Q: What does PBEsol give for the band of the bend of OH bonded to Si (the 2nd highest in wavenumber of 3 such; 2 modes per cell) at the reacting site before the step O-H* + O-MoOCl3* → (O)2MoOCl2* + HCl (earlier: MoOCl4 binds at O-H and loses Cl as HCl) on amorphous SiO2 slab bearing 4.1 OH per square nanometer of surface (1.5 nm² surface cell) (remark: such values missed their lab check in r2SCAN+rVV10; one small patch, and a learned potential made the glass)?
A: The harmonic wavenumber (intensity-weighted mean) is 881 cm-1.